{"formula": "BiAlPAs", "sg": "R3m, rhombohedral", "xc": "AM05", "density of states within about 0.2 eV of the Fermi level [states/eV per atom]": 0.313}
{"formula": "HfV2N", "sg": "P4/nmm, tetragonal", "case": "cell parameters taken from HfTa2N", "xc": "MS1", "remark": "doubtful: the cell isn't fully relaxed", "density of states within about 0.2 eV of the Fermi level [states/eV per atom]": 0.600, "spin polarisation near the Fermi level [%]": 7.04, "largest spin moment on one atom [μB]": 2.018}
{"formula": "1T-TaSe2", "xc": "vdW-DF-cx", "density of states within about 0.2 eV of the Fermi level [states/eV per atom]": 0.491, "mean Fermi velocity [10⁵ m/s]": 5.639}
{"formula": "Ta3Nb2Rh", "sg": "P4/mmm, tetragonal", "xc": "PBEsol", "density of states within about 0.2 eV of the Fermi level [states/eV per atom]": 0.792, "shear modulus (Hill average) [GPa]": 57.41, "Young's modulus (Hill average) [GPa]": 158.2, "elastic constant C11 [GPa]": 281.1, "elastic constant C12 [GPa]": 211.9, "elastic constant C13 [GPa]": 160.1}
{"formula": "Y2PdAg", "sg": "P4/mmm", "xc": "WC+SOC", "density of states within about 0.2 eV of the Fermi level [states/eV per atom]": 0.777}
{"formula": "Zr3Ru2NiGa3", "sg": "P-62m, hexagonal", "xc": "HISS", "density of states within about 0.2 eV of the Fermi level [states/eV per atom]": 0.508}
{"formula": "Ca3ZnAl3Ga2", "sg": "P-62m, hexagonal", "xc": "HSEsol", "density of states within about 0.2 eV of the Fermi level [states/eV per atom]": 0.314}
{"formula": "In5N2PAs2", "sg": "R3m, rhombohedral", "case": "under biaxial strain of +1.6% in the (0001) plane", "xc": "HSE06", "density of states within about 0.2 eV of the Fermi level [states/eV per atom]": 0.061, "energy relative to the unstrained cell [meV/atom]": 4.684, "mean in-plane stress, positive in tension [GPa]": 2.095}
{"formula": "PtAl7", "sg": "Fmmm, orthorhombic", "xc": "r²SCAN+SOC", "density of states within about 0.2 eV of the Fermi level [states/eV per atom]": 0.302}
{"formula": "TaWTi2C4", "sg": "Pmm2", "xc": "r²SCAN", "density of states within about 0.2 eV of the Fermi level [states/eV per atom]": 0.665}
{"formula": "Y3PdAg2", "sg": "P4/mmm, tetragonal", "xc": "TM", "density of states within about 0.2 eV of the Fermi level [states/eV per atom]": 0.731}
{"formula": "MoAs2", "sg": "C2/m", "case": "+6.75% shear strain between [001] and [010]", "xc": "PBEsol", "density of states within about 0.2 eV of the Fermi level [states/eV per atom]": 0.324, "energy relative to the unstrained cell [meV/atom]": 17.84, "shear stress [GPa]": 5.064}
{"formula": "GeSi7C2", "sg": "R3m, rhombohedral", "case": "under biaxial strain of -3% in the (0001) plane", "xc": "HSE06", "density of states within about 0.2 eV of the Fermi level [states/eV per atom]": 0.089, "energy relative to the unstrained cell [meV/atom]": 21.90, "mean in-plane stress, positive in tension [GPa]": -6.790}
{"formula": "WPdPt", "sg": "Cmcm, orthorhombic", "case": "under biaxial strain of +1.2% in the (100) plane", "xc": "LDA", "density of states within about 0.2 eV of the Fermi level [states/eV per atom]": 0.640}
{"formula": "Heusler TiPd2Sn", "sg": "Fm-3m", "xc": "r²SCAN", "density of states within about 0.2 eV of the Fermi level [states/eV per atom]": 0.572, "mean Fermi velocity [10⁵ m/s]": 3.741}
{"formula": "WCoAl5", "sg": "P4/mmm, tetragonal", "xc": "optB88-vdW", "density of states within about 0.2 eV of the Fermi level [states/eV per atom]": 0.625}
{"formula": "Ti3Cu", "sg": "Fm-3m, cubic", "xc": "HSE12s", "remark": "doubtful: the cells may be in different spin or electronic states, so their differences needn't come from the stated change", "density of states within about 0.2 eV of the Fermi level [states/eV per atom]": 0.291}
{"formula": "Ti4C5", "sg": "I4/m", "case": "on the lattice of Ti4O5", "xc": "LDA", "density of states within about 0.2 eV of the Fermi level [states/eV per atom]": 0.360}
{"formula": "VNi2Si2", "sg": "I4/mmm", "case": "on the lattice of TaNi2Si2", "xc": "r²SCAN", "density of states within about 0.2 eV of the Fermi level [states/eV per atom]": 0.420, "spin polarisation near the Fermi level [%]": -59.02, "largest spin moment on one atom [μB]": 1.292}
{"formula": "Pd2AuZn3", "sg": "P4/mmm, tetragonal", "case": "at p = 5 GPa", "xc": "OFR2", "density of states within about 0.2 eV of the Fermi level [states/eV per atom]": 0.265}
{"formula": "MnFe2Co3", "sg": "P4/mmm", "case": "-1.2% biaxial strain in the (110) plane", "xc": "PBEsol", "density of states within about 0.2 eV of the Fermi level [states/eV per atom]": 0.592, "spin polarisation near the Fermi level [%]": 14.82, "largest spin moment on one atom [μB]": 2.940, "energy relative to the unstrained cell [meV/atom]": 4.745, "mean in-plane stress, positive in tension [GPa]": -5.571}
{"formula": "rutile WO2", "sg": "P42/mnm", "case": "-1% biaxial strain in the (100) plane", "xc": "HSE06", "density of states within about 0.2 eV of the Fermi level [states/eV per atom]": 0.204}
{"formula": "TiVCu2Ge4", "sg": "P4mm", "xc": "LDA", "density of states within about 0.2 eV of the Fermi level [states/eV per atom]": 0.312}
{"formula": "Nb2PtSi2", "sg": "Immm, orthorhombic", "xc": "LDA", "density of states within about 0.2 eV of the Fermi level [states/eV per atom]": 0.354}
{"formula": "SnGe3", "sg": "P-4m2", "case": "+1% biaxial strain in the (001) plane", "xc": "LDA", "density of states within about 0.2 eV of the Fermi level [states/eV per atom]": 0.073, "energy relative to the unstrained cell [meV/atom]": 1.646, "mean in-plane stress, positive in tension [GPa]": 0.972}
{"formula": "Mo3W2Ru", "sg": "P4/mmm", "xc": "r²SCAN", "density of states within about 0.2 eV of the Fermi level [states/eV per atom]": 0.922, "Drude plasma energy (mean over directions) [eV]": 5.341, "Drude plasma energy (in the basal plane) [eV]": 5.577, "Drude plasma energy (along c) [eV]": 4.835, "resistivity times mean free path, ρλ (mean over directions) [10⁻¹⁶ Ω m²]": 8.018, "resistivity times mean free path, ρλ (in the basal plane) [10⁻¹⁶ Ω m²]": 7.094}
{"formula": "HfNb3C4", "sg": "Pm-3m, cubic", "xc": "WC", "density of states within about 0.2 eV of the Fermi level [states/eV per atom]": 0.320}
{"formula": "PbHgS2", "sg": "Amm2", "xc": "r²SCAN+rVV10+SOC", "density of states within about 0.2 eV of the Fermi level [states/eV per atom]": 0.358, "mean Fermi velocity [10⁵ m/s]": 3.501}
{"formula": "Hf2ZrRh", "sg": "P4/mmm", "case": "+0.8% uniaxial strain along [110]", "xc": "SG4", "density of states within about 0.2 eV of the Fermi level [states/eV per atom]": 0.908, "mean Fermi velocity [10⁵ m/s]": 3.540, "energy relative to the unstrained cell [meV/atom]": 0.525, "uniaxial stress, positive in tension [GPa]": 1.101}
{"formula": "Zr2PdIrCu2In2", "sg": "P-4m2, tetragonal", "xc": "LDA", "density of states within about 0.2 eV of the Fermi level [states/eV per atom]": 0.556}
{"formula": "SrAlSi", "sg": "Cmcm, orthorhombic", "xc": "r²SCAN", "density of states within about 0.2 eV of the Fermi level [states/eV per atom]": 0.474, "Drude plasma energy (mean over directions) [eV]": 4.425, "resistivity times mean free path, ρλ (mean over directions) [10⁻¹⁶ Ω m²]": 16.61}
{"formula": "Cs2AuCdI", "sg": "P4/nmm, tetragonal", "case": "at p = 2 GPa", "xc": "r²SCAN", "density of states within about 0.2 eV of the Fermi level [states/eV per atom]": 0.250}